## ZrRh₃ on a c-BN (001) substrate
r2SCAN with HSE06 band edges results
remark: this method failed its lab check
electron barrier: 3.68 eV
hole barrier: 2.10 eV

## YSb on AlGaAs2(001)
r2SCAN with HSE06 band edges results
remark: this method failed a lab check: a barrier's change between two contacts on one III–V crystal; this method failed a lab check: a barrier's change between two nitrides or other such compounds on Si or Ge
electron barrier: 0.85 eV
hole barrier: 0.89 eV

## VRh on a diamond (001) substrate
r2SCAN with HSE06 band edges results
remark: this method failed its lab check
electron barrier: 3.94 eV
hole barrier: 1.35 eV

## hexagonal CuI (10-10) with a B1 NdS (100) overlayer
r2SCAN+rVV10 with HSE06 band edges results
remark: this method failed a lab check: a barrier's change between two metals on one substrate; 4f levels left out
electron barrier: 0.75 eV
hole barrier: 1.85 eV

## LaGa₂ on a β-Ga₂O₃ (100) substrate
r2SCAN with HSE06 band edges results
remark: this method failed its lab check
electron barrier: 0.09 eV
hole barrier: 4.09 eV

## P-3m1 SiTe2(01-11) on I-42m Cu2CdSnS4(001)
r2SCAN+rVV10 with HSE06 band edges results
remark: this method failed a lab check: a barrier's change between two metals on one substrate
electron barrier: 0.38 eV
hole barrier: 0.69 eV

## orthorhombic Ag₂SeO₄ (111) with a tetragonal NbAs (103) overlayer
r2SCAN+rVV10 with HSE06 band edges results
remark: this method failed a lab check: a barrier's change between two metals on one substrate
electron barrier: 0.12 eV
hole barrier: 1.91 eV

## Tb on an InAs (110) substrate
r2SCAN with HSE06 band edges results
remark: this method failed a lab check: a barrier's change between two contacts on one III–V crystal; this method failed a lab check: a barrier's change between two nitrides or other such compounds on Si or Ge; 4f levels left out
electron barrier: -0.58 eV
hole barrier: 0.83 eV